{"compound": "orthorhombic Au₂InSb", "space_group": "Amm2", "method": "DFT-r2SCAN", "main component V_zz of the EFG tensor at In [×10²¹ V/m²]": 3.32, "electric field gradient asymmetry η at the indium nucleus": 0.13, "abs(C_Q) for In [MHz]": 62.0, "frequency of the uppermost In NQR line [MHz]": 10.3, "main component V_zz of the EFG tensor at Sb [×10²¹ V/m²]": -5.69, "electric field gradient asymmetry η at the antimony nucleus": 0.87}
{"compound": "Cs2RbCa2F7", "space_group": "I4/mmm", "method": "DFT-r2SCAN", "⟨q_Bader⟩(Cs) [e]": 0.90, "⟨q_Bader⟩(Rb) [e]": 0.91, "⟨q_Bader⟩(Ca) [e]": 1.66, "⟨q_Bader⟩(F) [e]": -0.86}
{"compound": "tetragonal K₄Mg₃H₁₀", "space_group": "I4/mmm", "method": "DFT-r2SCAN", "energy separation between the two highest valence bands [eV]": 0.15}
{"compound": "tetragonal NiCoSe₂", "space_group": "P4̄m2", "method": "r2SCAN+rVV10", "average Bader volume of Ni [Å^3]": 12.2, "average Bader volume of Co [Å^3]": 11.6, "average Bader volume of Se [Å^3]": 24.8}